First-principles data

Q: What does HSE06 give for K4CdP2 (space group No. 166)?
A: The calculated energy gap is 1.56 eV.

Q: What does r2SCAN give for Cs2CaBrClI2 (space group No. 71)?
A: The formation enthalpy is -2.23 eV atom⁻¹.

Q: What does PBEsol give for Cs3Bi3Te2SSe3 (space group Cm) (remark: doubtful)?
A: The hole effective mass (harmonic mean over directions) is 0.760 m₀.

Task: estimate the SCAN+rVV10 result for Pt2Pd2Te6SeS (space group No. 8).
Answer: cell volume per atom 22.4 Å^3/atom

Task: estimate the HSE06+D3(BJ) result for POFCl2 (space group No. 14).
Answer: cell volume per atom 21.4 Å^3/atom

Task: estimate the HSE06 result for Li3Tl2Br5 (space group C2/m) (+0.5% biaxial strain in the (001) plane).
Answer: calculated direct gap E_g,dir 4.283 eV

Q: What does vdW-DF3-opt1 give for ordered Hf2In0.5Ga0.5 (space group No. 12)?
A: The cell volume per atom is 20.2 Å^3/atom.

Task: estimate the HSE06 result for AgInSe2 (silver indium selenide) (space group No. 115) (same cell size and shape as AgGaSe2).
Answer: calculated direct gap E_g,dir 0.940 eV
In experiments on unstrained AgInSe2 (I-42d), the band gap is 1.18 eV.

Task: estimate the DSH result for K2Li2PtO4 (space group No. 12) (uniaxially strained by +1% along [001], zero transverse strain).
Answer: calculated direct gap E_g,dir 5.041 eV

Q: What does optB86b-vdW give for Pt2AgIn (space group No. 123)?
A: The formation enthalpy is -0.31 eV atom⁻¹.

Q: What does LDA give for MgTiN2 (space group No. 59)?
A: The hole effective mass (harmonic mean over directions) is 0.442 m₀.

Q: What does r²SCAN+D3(BJ) give for NaSr2InI2Br4 (space group No. 1) (pressurized to 2 GPa)?
A: The cell volume per atom is 32.7 Å^3/atom.

Task: estimate the HSE06 result for IrPtRh2 (space group No. 10).
Answer: calculated energy gap 0.00 eV

Task: estimate the r2SCAN result for HgZn7S6Te2 (space group P3m1) (+2% biaxial strain in the (0001) plane) (remark: without LO-TO splitting).
Answer: highest optical phonon frequency at Γ 331 cm^-1

Task: estimate the PBEsol result for TiNiCuAl (space group No. 187).
Answer: cell volume per atom 13.3 Å^3/atom

Q: What does PET-OMat-S (machine-learned potential) give for MnAlSi (space group No. 107)?
A: The formation enthalpy is -0.42 eV atom⁻¹.